DFT results

Compound, Symmetry, System, Method, Remark, Result
cubic silicon, Fd-3m, "interstitial oxygen at a coherent (111) twin boundary, charge 0", r2SCAN (VASP), -, "Q_Bader(O), lowest-energy fault site -1.7 e; minimum O–Si separation for the most stable site within the fault 1.609 Å; Bader charge of O far from the fault -1.7 e; shortest O–Si bond length far from the fault 1.609 Å; defect relaxation volume away from the fault, in the bulk-like region 12.5 Å³"
low-cristobalite SiO2 (101) facet terminated by single silanols at 4.9/nm², -, "surface O atom (bonded to H and Si, and to Zr of the adsorbate; level with the adsorbate-free surface's top heavy atom) beside the adsorbed product of the step O-Zr(C5H5)(NMe2)2* + H → O-Zr(C5H5)(NMe2)* + HNMe2 (earlier: ZrCp(NMe2)3 binds at O-H and loses NMe2 as HNMe2), coverage 0.61 per nm²", r2SCAN on r2SCAN+rVV10 geometries, the product may have lower forms, Bader atomic charge q(O) in the electronic ground state -1.47 e
"hydroxylated monoclinic HfO2(-111), with 2.3 terminal OH and 2.3 bridging OH per nm²", -, "surface O atom (bonded to Hf, and to Hf of the adsorbate; 0.1 Å above the adsorbate-free surface's top heavy atom) beside the adsorbed product of the step O-H* + O-HfCl3* → (O)2HfCl2* + HCl (earlier: HfCl4 binds at O-H and loses Cl as HCl), coverage 0.76 per nm²", r2SCAN on r2SCAN+rVV10 geometries, the product may have lower forms, "Bader atomic charge q(O) in the electronic ground state -1.20 e; Bader charge on core-ionised O, counting the hole's positive charge -0.72 e"
hydroxylated (-111) face of monoclinic-phase ZrO2 bearing 4.5 bridging OH groups per square nanometer, -, "O atom (in C2F3O2; bonded to C, and to Zr of the surface; one of 2 alike) of the adsorbed product of the step OH* + CF3COOH → O2CCF3* + H2O, coverage 0.75 per nm²", r2SCAN on r2SCAN+rVV10 geometries, the product may have lower forms, "Bader atomic charge q(O) in the electronic ground state -1.26 e; Bader charge on core-ionised O, counting the hole's positive charge -0.73 e; number of electrons gained by the adsorbate on core-hole formation from Bader analysis, which overestimates the charge transfer 0.18"